DFT results

Compound	Symmetry	Case	Theory	Remark	Result
bixbyite diindium trioxide	Ia-3	Zr–Zn defect pair (Zr$_\text{In}$–Zn$_\text{In}$), S = 1/2 center of charge +1 and roughly C1 symmetry, on one In site coordinated by 6 O at 2.19 Å on average and another by 6 O at 2.19 Å on average	PBEsol on HSE06 geometries	-	total spin population on the In atoms -0.02 electrons; total spin population on the O atoms 1.00 electrons; total spin population on the Zn atoms 0.01 electrons; total spin population on the Zr atoms 0.00 electrons
zinc-blende InP	F-43m	N on P's site next to P on In's site, charge +1, spin 1/2, about C3v symmetry	DD-PBE0 on HSE06 geometries	this charge is never the stable one	total spin population on the In atoms -0.01 electrons; total spin population on the N atoms 0.79 electrons; total spin population on the P atoms 0.22 electrons